DFT results

| compound | case | functional | Bader charge of the reacting Cu atom at the transition state [e] | Bader charge of the reacting Si atom at the transition state [e] | Bader charge of the reacting N atom at the transition state [e] |
|---|---|---|---|---|---|
| clean Cu(111) | reaction SiMe3(NMe2) → SiMe3* + NMe2* (SiMe3(NMe2) = (dimethylamino)trimethylsilane), slab cell with a surface area of 0.88 nm² | r²SCAN+rVV10 | -0.13 | 2.33 | -1.10 |